DFT results

Crystal & Space group & Method & Atomic volume [Å^3/atom] \\
\hline
W3Ag & Immm & PET-OMat-S (machine-learned potential) & 16.5 \\